| formula | theory | remark | result |
|---|---|---|---|
| film of V3Pd on ZnO(000-1) | r²SCAN | - | interface energy -1.16 J/m² |
| Cd0.8125Mg0.1875S0.9375Te0.0625–InP heterointerface, pseudomorphic on InP(110) | HSE06 + SOC | - | hole barrier from the first layer into the second -0.768 eV; computed first layer's gap 2.119 eV; computed second layer's gap 1.384 eV |
| GaSb/In0.9375Al0.0625As on GaSb(001) | HSE06 + SOC | - | electron barrier from the first layer into the second -0.804 eV; hole barrier from the first layer into the second 0.573 eV; computed first layer's gap 0.589 eV; computed second layer's gap 0.359 eV |
| Im-3m Ta(110) on F-43m AlSb(110) | r2SCAN+rVV10 | - | shortest distance across 2.67 Å; interface dipole 0.58 eV |
| film of TaB2 on Si(100) | r²SCAN | - | interface energy 1.46 J/m² |
| film of Re3B on CdZnTe2(110) | r²SCAN | - | interface energy 1.98 J/m² |
| monoclinic Ga2O3(100) on a PbZrO3(001) substrate | r2SCAN+rVV10 with HSE06 band edges | - | valence offset (film less substrate) -1.22 eV; conduction offset (film less substrate) -0.59 eV |
| NdSe(100)/InN(11-20) junction | r2SCAN+rVV10 | - | shortest distance across 2.40 Å; interface dipole -1.57 eV |
| Mo(110)/CaIn2P2(0001) junction | r2SCAN+rVV10 | this method failed a lab check: work of separation | work of separation 2.52 J/m² |
| Au3W on amorphous HfO2 | r²SCAN | a learned potential made the glass; this method failed a lab check: effective work function on HfO₂ | effective work function 4.705 eV |
| monoclinic ZrO2(11-1) on a ScNbO4(11-1) substrate | r2SCAN+rVV10 with HSE06 band edges | - | valence offset (film less substrate) 0.44 eV; conduction offset (film less substrate) 0.51 eV |
| KTaO3–K0.5Na0.5Ta0.25Nb0.75O3 heterointerface, pseudomorphic on SrTiO3(001) | a dielectric-dependent hybrid + SOC | this method failed a lab check: barrier for electrons | electron barrier from the first layer into the second -0.409 eV |
| Sc3CoC4 on AlGaN2(0001) | r2SCAN with HSE06 band edges | this method failed its lab check | electron barrier 0.01 eV; hole barrier 4.17 eV |
| B4C(010)/As2Te3(100) junction | r2SCAN+rVV10 | - | work of separation 1.19 J/m²; shortest distance across 2.04 Å; interface dipole 0.13 eV |
| film of ZrC on β-Ga2O3(010) | r2SCAN with HSE06 band edges | this method failed its lab check | electron barrier 0.23 eV; hole barrier 3.96 eV |
| MoSTe on Mo0.25W0.75S2 | r2SCAN+rVV10 | - | binding energy 17.97 meV/Å²; spacing 3.706 Å; interface dipole -0.094 eV |
| SrF2(111)/NiAl(111) junction | r2SCAN+rVV10 | carriers leaked into the film; this method missed its lab check | electronic permittivity of the film along the normal 2.18 |
| P42/mnm SnO2(100) on R-3m CaCN2(01-12) | r2SCAN+rVV10 with HSE06 band edges | - | valence offset (film less substrate) -2.06 eV; conduction offset (film less substrate) -4.07 eV |
| film of Al3Sc(111) on Ti-terminated Ti3AlC2(0001) | r2SCAN+rVV10 | - | work of separation 3.60 J/m²; work of adhesion (at most twice the metal's surface energy) 3.00 J/m²; contact angle 0 degrees; spacing 2.47 Å |
| Cd0.6875Mg0.3125Te/CdTe on CdTe(001) | HSE06 + SOC | - | electron barrier from the first layer into the second -0.274 eV; hole barrier from the first layer into the second -0.185 eV; computed first layer's gap 1.725 eV; computed second layer's gap 1.266 eV |
| film of In(101) on CaWO4(001) | r2SCAN+rVV10 | this method failed a lab check: a work of adhesion's change between two substrates | work of separation 0.33 J/m²; work of adhesion (at most twice the metal's surface energy) 0.33 J/m²; contact angle 111 degrees |
| film of TiAl(101) on KBr(001) | r2SCAN+rVV10 | this method failed a lab check: a work of adhesion's change between two substrates | work of separation 0.48 J/m²; work of adhesion (at most twice the metal's surface energy) 0.48 J/m²; contact angle 140 degrees |
| film of Ca on Ga2AsSb(110) | r2SCAN with HSE06 band edges | this method failed a lab check: a barrier's change between two contacts on one III–V crystal; this method failed a lab check: a barrier's change between two nitrides or other such compounds on Si or Ge | electron barrier 0.08 eV; hole barrier 0.33 eV |
| film of In on AlGaN2(10-10) | r2SCAN with HSE06 band edges | this method failed its lab check | electron barrier 1.76 eV; hole barrier 2.42 eV |